Computed values

Task: estimate the DFT-r2SCAN result for K2Na2Gd4Nb2O13 (No. 15).
Answer: Bader volume averaged over K sites 19.1 Å^3, Bader volume averaged over Na sites 8.0 Å^3, Bader volume averaged over Gd sites 14.8 Å^3, Bader volume averaged over Nb sites 10.2 Å^3 and Bader volume averaged over O sites 15.7 Å^3

Task: estimate the DFT-r2SCAN result for Ti2WPt (P4/mmm).
Answer: Bader volume averaged over Ti sites 9.6 Å^3, Bader volume averaged over W sites 21.0 Å^3 and Bader volume averaged over Pt sites 22.4 Å^3

Q: What does r²SCAN+rVV10 give for NaGaThCl6 (No. 102)?
A: The Bader volume averaged over Na sites is 9.4 Å^3, the Bader volume averaged over Ga sites is 23.1 Å^3, the Bader volume averaged over Th sites is 20.3 Å^3 and the Bader volume averaged over Cl sites is 35.9 Å^3.

Task: estimate the r²SCAN+rVV10 result for AgPbPuSe3 (No. 11).
Answer: Bader volume averaged over Ag sites 18.9 Å^3, Bader volume averaged over Pb sites 25.4 Å^3, Bader volume averaged over Pu sites 21.1 Å^3 and Bader volume averaged over Se sites 31.2 Å^3

Task: estimate the r²SCAN+U result for CaCuO2 (No. 63).
Answer: Bader volume averaged over Ca sites 11.6 Å^3, Bader volume averaged over Cu sites 11.4 Å^3 and Bader volume averaged over O sites 13.5 Å^3

Task: estimate the DFT-r2SCAN result for Sr2InRuO6 (No. 14).
Answer: Bader volume averaged over Sr sites 15.9 Å^3, Bader volume averaged over In sites 11.0 Å^3, Bader volume averaged over Ru sites 9.7 Å^3 and Bader volume averaged over O sites 13.0 Å^3

Task: estimate the DFT-r2SCAN result for Mg2SiO4 (No. 122).
Answer: Bader volume averaged over Mg sites 5.0 Å^3, Bader volume averaged over Si sites 2.7 Å^3 and Bader volume averaged over O sites 16.2 Å^3

Task: estimate the r²SCAN+rVV10 result for Hg2GeSe4 (No. 82).
Answer: Bader volume averaged over Hg sites 26.0 Å^3, Bader volume averaged over Ge sites 15.9 Å^3 and Bader volume averaged over Se sites 29.2 Å^3

Task: estimate the DFT-r2SCAN result for CaY2Pd (No. 123).
Answer: Bader volume averaged over Ca sites 20.4 Å^3, Bader volume averaged over Y sites 31.7 Å^3 and Bader volume averaged over Pd sites 34.9 Å^3

Task: estimate the DFT-r2SCAN result for LuCrB4 (Pbam).
Answer: Bader volume averaged over Lu sites 11.9 Å^3, Bader volume averaged over Cr sites 9.2 Å^3 and Bader volume averaged over B sites 8.8 Å^3

Q: What does r²SCAN+rVV10 give for Tc(CO)3(OH)·H2O (No. 82)?
A: The Bader volume averaged over Tc sites is 13.0 Å^3, the Bader volume averaged over H sites is 2.0 Å^3, the Bader volume averaged over C sites is 10.4 Å^3 and the Bader volume averaged over O sites is 17.4 Å^3.

Task: estimate the DFT-r2SCAN result for WIr (No. 123).
Answer: Bader volume averaged over W sites 13.1 Å^3 and Bader volume averaged over Ir sites 16.7 Å^3

Q: What does DFT-r2SCAN give for Gd2H4Se (No. 166)?
A: The Bader volume averaged over Gd sites is 15.9 Å^3, the Bader volume averaged over H sites is 8.0 Å^3 and the Bader volume averaged over Se sites is 27.5 Å^3.

Task: estimate the DFT-r2SCAN result for HfRh2 (No. 65).
Answer: Bader volume averaged over Hf sites 12.4 Å^3 and Bader volume averaged over Rh sites 17.3 Å^3

Task: estimate the r²SCAN+rVV10 result for Ba2HgSbP (P21/m).
Answer: Bader volume averaged over Ba sites 30.2 Å^3, Bader volume averaged over Hg sites 31.3 Å^3, Bader volume averaged over Sb sites 49.1 Å^3 and Bader volume averaged over P sites 35.2 Å^3

Task: estimate the DFT-r2SCAN result for La3IrIn (No. 65).
Answer: Bader volume averaged over La sites 26.7 Å^3, Bader volume averaged over Ir sites 32.1 Å^3 and Bader volume averaged over In sites 41.3 Å^3